Formula  Symmetry  Case  Theory  Remark  Base-10 logarithm of the solid solubility of carbon at 100 °C in atoms per matrix atom  Base-10 logarithm of the solid solubility of carbon at 400 °C in atoms per matrix atom  Base-10 logarithm of the solid solubility of carbon at 800 °C in atoms per matrix atom
molybdenum phosphide MoP  No. 187  interstitial C atom (C_i), CH4/H2 atmosphere at 1 bar per gas, in the absence of compound formation  PBEsol on rescaled r²SCAN geometries  not checked against measurements  -58.6  -30.2  -16.8